Calculated properties

Compound & Space group & System & Theory & PM-state E$_{gap}$ (DMFT) [eV] & Long-lived local magnetic moment (DMFT) [Bohr magnetons] & DMFT instantaneous local magnetic moment [Bohr magnetons] \\
\hline
MoIr$_{4}$Cr$_{3}$O$_{20}$ & P1 & double counting: following, bands: pbesol, kelvin: 600 & PBEsol+DMFT at 600 K, paramagnetic & 0.0 & 1.90 & 2.45 \\